Simulation summary

Formula, Symmetry, System, Method, Remark, Result, experimental value
WAg, Pm-3m, -, r2SCAN, -, ρ 14.87 g/cc; mean nearest-neighbour distance 2.766 angstrom; a-axis length 3.194 angstrom; average of the 8 shortest interatomic distances from the W site 2.766 angstrom, -
Ta3C2, R3m, -, PBE, -, ρ 14.55 g/cc; mean nearest-neighbour distance 2.181 angstrom; a-axis length 3.140 angstrom; lattice constant c 22.73 angstrom; average distance from the Ta site to the atoms in its nearest-neighbour shell 2.215 angstrom, -
beta-HgS, F-43m, -, r2SCAN, doubtful, ρ 7.415 g/cc, "density 7.711 g/cm³ (metacinnabar, 298 K, X-ray cell volume)"
Hf4Zr2CS5, Cm, -, r2SCAN, -, ρ 8.784 g/cc; mean nearest-neighbour distance 2.444 angstrom; a-axis length 19.20 angstrom; unit-cell parameter b 3.483 angstrom; lattice constant c 6.344 angstrom; β (conventional cell) 107.7 °, -
Ba2SnTiO6, P4/mmm, Pmmm initial structure, PBE, -, ρ 6.495 g/cc; mean nearest-neighbour distance 2.183 angstrom; a-axis length 4.102 angstrom; lattice constant c 8.163 angstrom; smallest separation between any tin atom and another atom 2.051 angstrom, -
Li2Ga2SSe3, P3m1, -, PBE+D3(BJ), -, ρ 4.594 g/cc; mean nearest-neighbour distance 2.437 angstrom; a-axis length 3.714 angstrom; lattice constant c 12.78 angstrom; average of the 4 shortest interatomic distances from the Li site 2.436 angstrom, -
InGaAlSb3, P3m1, -, PBEsol, -, ρ 5.177 g/cc; mean nearest-neighbour distance 2.683 angstrom; a-axis length 4.435 angstrom; lattice constant c 10.86 angstrom; average of the 4 shortest interatomic distances from the Sb site 2.717 angstrom, -
Cd3In2O6, R3m, -, PBEsol, -, ρ 6.736 g/cc; mean nearest-neighbour distance 2.157 angstrom; a-axis length 3.546 angstrom; lattice constant c 45.02 angstrom; average distance from the In site to the atoms in its nearest-neighbour shell 2.183 angstrom, -
Ag2BrI, R3m, -, PBEsol, -, ρ 5.576 g/cc; mean nearest-neighbour distance 2.703 angstrom; a-axis length 4.471 angstrom; lattice constant c 21.80 angstrom; average of the 4 shortest interatomic distances from the Ag site 2.735 angstrom, -
wurtzite AlSb, P63mc, -, PBEsol, -, ρ 4.211 g/cc; mean nearest-neighbour distance 2.668 angstrom; a-axis length 4.349 angstrom; lattice constant c 7.162 angstrom; average of the 4 shortest interatomic distances from the Sb site 2.671 angstrom, "AlSb (cubic, F-43m): density 4.26 g/cm³ (298 K)"
BeHgF3, Pm-3m, -, PBEsol, -, ρ 8.395 g/cc; mean nearest-neighbour distance 2.030 angstrom; a-axis length 3.750 angstrom; average of the 6 shortest interatomic distances from the Be site 1.875 angstrom, -
Mg4ReN4, P-43m, +1.5% biaxial strain in the (001) plane, PBEsol, -, ρ 4.938 g/cc; mean nearest-neighbour distance 2.077 angstrom; minimum distance from Mg to its nearest neighbors 2.123 angstrom; longest center-to-vertex distance in the Mg coordination polyhedron 2.445 angstrom; strain component in the direction normal to (001) -0.929 %, -
CuBiS2, R-3m, -, r2SCAN, -, ρ 7.045 g/cc; mean nearest-neighbour distance 2.655 angstrom; a-axis length 3.890 angstrom; lattice constant c 18.17 angstrom; average of the 6 shortest interatomic distances from the S site 2.714 angstrom, "CuBiS2 (emplectite, Pnma): density 6.38 g/cm³ (298 K)"
Mg2BrCl3, C2/m, -, PBE+D3(BJ), -, ρ 2.779 g/cc; mean nearest-neighbour distance 2.530 angstrom; a-axis length 12.08 angstrom; unit-cell parameter b 7.328 angstrom; lattice constant c 8.634 angstrom; β (conventional cell) 132.8 °, -
Pb2HfTiO6, Pmm2, -, PBE, -, ρ 8.785 g/cc; mean nearest-neighbour distance 2.054 angstrom; a-axis length 4.054 angstrom; unit-cell parameter b 8.011 angstrom; lattice constant c 4.288 angstrom, -
TaWMo2As4, Pmm2, -, r2SCAN, -, ρ 10.78 g/cc; mean nearest-neighbour distance 2.560 angstrom; a-axis length 3.358 angstrom; unit-cell parameter b 6.735 angstrom; lattice constant c 5.834 angstrom; average of the 6 shortest interatomic distances from the As site 2.570 angstrom, -
B2 CoAl, Pm-3m, -, PBEsol, -, ρ 6.295 g/cc; mean nearest-neighbour distance 2.451 angstrom; a-axis length 2.830 angstrom; average of the 8 shortest interatomic distances from the Co site 2.451 angstrom, "density 6.1 g/cm³, a = 2.86 Å (CsCl type)"
GaP2N3, Cmcm, -, r2SCAN+rVV10, -, ρ 4.354 g/cc; mean nearest-neighbour distance 1.729 angstrom; a-axis length 3.363 angstrom; unit-cell parameter b 14.68 angstrom; lattice constant c 5.370 angstrom; average of the 3 shortest interatomic distances from the P site 1.744 angstrom, -
Li3As, Pm-3m, -, PBEsol, -, ρ 2.612 g/cc; mean nearest-neighbour distance 2.781 angstrom; a-axis length 3.933 angstrom; average of the 12 shortest interatomic distances from the Li site 2.781 angstrom, Li3As (P63/mmc): density 2.45 g/cm³ (X-ray density)
AlW7, P2/m, -, PBEsol, -, ρ 17.52 g/cc; mean nearest-neighbour distance 2.705 angstrom; a-axis length 2.727 angstrom; unit-cell parameter b 8.879 angstrom; lattice constant c 5.231 angstrom; β (conventional cell) 100.5 °, -
GaSc2N3, P3m1, -, PBE, -, ρ 4.117 g/cc; mean nearest-neighbour distance 2.036 angstrom; a-axis length 3.456 angstrom; lattice constant c 15.73 angstrom; average of the 4 shortest interatomic distances from the Sc site 2.088 angstrom, -
MnCo2NiAl4, Cmmm, Cmmm order with 71% unlike pairs, PBEsol, -, ρ 6.082 g/cc; mean nearest-neighbour distance 2.458 angstrom; a-axis length 5.633 angstrom; unit-cell parameter b 11.41 angstrom; lattice constant c 5.766 angstrom, -
Mg3Zn3STe5, P3m1, -, r2SCAN, -, ρ 4.457 g/cc; mean nearest-neighbour distance 2.619 angstrom; a-axis length 4.344 angstrom; lattice constant c 21.41 angstrom; average of the 4 shortest interatomic distances from the Mg site 2.680 angstrom, -
ZnHg3Se4, P-43m, -, PBE, -, ρ 7.073 g/cc; mean nearest-neighbour distance 2.584 angstrom; a-axis length 6.134 angstrom; average of the 4 shortest interatomic distances from the Hg site 2.709 angstrom, -